Computed values

We ran r2SCAN+rVV10 on Ag$_{6}$TlSe [Cmcm] and found that its calculated band gap is 0.00 eV.

When Sr$_{3}$La$_{2}$O$_{6}$ [C2/m] is calculated with HSE06, the calculated smallest direct gap is 5.28 eV, the calculated fundamental gap including spin–orbit effects is 5.22 eV, the crystal density is 5.15 g/cm^3 and the formation energy ΔE$_{cp}$ relative to the most competing phases is 107 meV atom⁻¹.

When CuBO$_{2}$ [I-4m2] is calculated with r2SCAN, the shear modulus G is 85 GPa and the E-modulus is 226 GPa.

When Hf$_{2}$Te$_{3}$ [R3m] is calculated with r2SCAN+rVV10, from the Fermi surface, the mean plasma energy ħω_p is 1.57 eV.

We ran HSE06 on B2AsP [P-4m2] and found that its volume per atom is 12.5 Å3/atom.

We ran r2SCAN+rVV10 on GeSbSe [Pnna] and found that its shear modulus G is 12 GPa and its E-modulus is 31 GPa.

We ran r2SCAN, with independent particles on Ba2Ta5Nb10O32 [P1] and found that its film extinction coefficient at 248 nm is 1.36 and its refractive index n of the film at 248 nm is 3.00.

When Cs$_{5}$SnP$_{3}$ [Pnma] is calculated with r2SCAN, the volume per atom is 40.0 Å3/atom.

We ran r2SCAN+rVV10 on AgAuAs$_{2}$Te$_{2}$ [P-1] and found that its magnetization M is 0.00 μB/atom.

We ran r2SCAN on Y$_{2}$Zr$_{4}$O$_{11}$ [Cm] and found that its crystal density is 5.75 g/cm^3, its formation energy ΔE$_{cp}$ relative to the most competing phases is -9 meV atom⁻¹ and its crystal binding energy relative to isolated atoms is 7.47 eV per atom. As measured, Zr0.8Y0.4O2.2 (alloy, cubic, Fm-3m) has a density of 5.75 g/cm³ (single crystal, 298 K).

When SO2 [Aea2] is calculated with the Bethe-Salpeter equation (on r2SCAN's bands), the lowest singlet exciton binding energy from the Bethe–Salpeter equation is 3.655 eV, the exciton singlet–triplet splitting is 1117.9 meV, the lowest bright exciton oscillator strength for optimally polarised light is 0.4 per nm³, the total oscillator strength f$_{tot}$ of the first bright exciton is 0.12 per nm³, the energy spacing from the lowest singlet exciton (S$_{1}$) to the first nondark one is 0.000 meV and the energy of the first bright exciton relative to the lowest singlet exciton is 0.000 meV.

When In5Te4Br [I4/mmm] is calculated with r2SCAN, the crystal density is 6.16 g/cm^3, the formation energy ΔE$_{cp}$ relative to the most competing phases is 104 meV atom⁻¹, the crystal binding energy relative to isolated atoms is 2.67 eV per atom and the density of states at the Fermi level is 0.37 per eV per atom.

When OI-TiO$_{2}$ is calculated with r2SCAN, the crystal density is 4.78 g/cm^3, the formation energy ΔE$_{cp}$ relative to the most competing phases is 87 meV atom⁻¹ and the crystal binding energy relative to isolated atoms is 6.69 eV per atom. Experiment gives TiO2 (Pbca) a density of 4.1 g/cm³ (brookite). Experiment gives TiO2 (phase not stated) a cohesive energy of 1916 kJ/mol (atomization enthalpy from thermochemical formation enthalpies).

When BaCdTe$_{2}$ [C2/c] is calculated with HSE06, the calculated smallest direct gap is 2.33 eV, the crystal density is 5.40 g/cm^3 and the formation energy ΔE$_{cp}$ relative to the most competing phases is 72 meV atom⁻¹.

When La2O2Te [I4/mmm] is calculated with an optimally tuned hybrid (PBE-based), the tuned fraction of short-range exact exchange is 31.9 % and the spatial spread of the Wannier orbital on which the hybrid functional is tuned is 3.45 Å².

When CsBaSb [P63/mmc] is calculated with r2SCAN, the formation energy per atom is -0.99 eV per atom.